Computed values

GeSe in non-crystalline form, one N2 molecule, at rest in the lowest-energy site of one cell, centered 2.8 Å from the nearest atom of the pristine glass, shortest contact N–Se 2.94 Å by r2SCAN+rVV10 (remark: a learned potential made the glass) -> Bader charge of the molecule -0.11 e, bond length in the molecule 1.116 Å, largest displacement of an atom of the glass 0.35 Å, strain energy of the glass 0.15 eV
borosilicate glass with four B to 15 Si (modelled as Si30B8O72), one N2 molecule, at one cell's bottleneck, in a ring of 6 Si, 2 B and 8 O atoms, centred 2.04 Å from the nearest atom of the undisturbed glass, closest contact N to O 2.47 Å, at the transition state by r2SCAN+rVV10 (remark: the glass is a bond-switching model) -> Bader charge of the molecule -0.03 e, bond length in the molecule 1.112 Å, largest displacement of an atom of the glass 0.47 Å, strain energy of the glass 0.52 eV